- Sc₃MoN₄ (I-43m), wavelength: 670, thickness: 2500, diameter: 30, bias: 5, gap: HSE06, bands: semilocal: HSE06, with r2SCAN's spin-orbit correction calculated band gap in the photodiode 1.57 eV